Simulation summary

Task: estimate the r2SCAN result for interstitial O in zinc-blende InP (F-43m) (charge 0).
Answer: Bader charge of In (one atom 3.5 Å from the defect's centre) 0.78 e, Bader charge of P (one atom 3.7 Å from the defect's centre) -0.81 e, Bader charge of In (one atom 3.8 Å from the defect's centre) 0.84 e, Bader charge of P (one atom 3.8 Å from the defect's centre) -0.81 e, Bader charge of In (one atom 3.9 Å from the defect's centre) 0.84 e and Bader charge of P (one atom 3.9 Å from the defect's centre) -0.83 e

Task: estimate the r2SCAN result for In on W's site in amorphous WN (mean over sites) (remark: a learned potential made the glass).
Answer: Bader charge of In 1.25 e, Bader volume of In 13.4 Å³, magnetic moment of In 0.0 μB and distance from In to its nearest atom 2.17 Å

Task: estimate the r2SCAN on r2SCAN+rVV10 geometries result for an In atom (bonded to 3 C, and to O of the surface) of intact adsorbed InMe3 on hydroxylated α-Al$_2$O$_3$(0001) termination with 15.3 μ-OH/nm² (surface coverage 0.73 nm⁻²).
Answer: Bader charge of In (ground state) 1.29 e, Bader charge of In (with the core hole, counting its charge) 1.65 e and adsorbate's gain of Bader electrons with the core hole (which overstates the charge transfer) 0.13

Task: estimate the r2SCAN result for interstitial O complexed with Ga substituting for In in bixbyite indium(III) oxide (In site (6 × O, 2.13–2.23 Å), q = +2).
Answer: Bader charge of In (mean over 2 atoms 3.4 Å from the defect's centre) 1.93 e, Bader charge of In (mean over 2 atoms 3.5 Å from the defect's centre) 1.94 e, Bader charge of In (mean over 3 atoms 3.7 Å from the defect's centre) 1.94 e, Bader charge of In (one atom 3.8 Å from the defect's centre) 1.93 e, Bader charge of O (one atom 4.0 Å from the defect's centre) -1.28 e and Bader charge of O (mean over 2 atoms 4.2 Å from the defect's centre) -1.28 e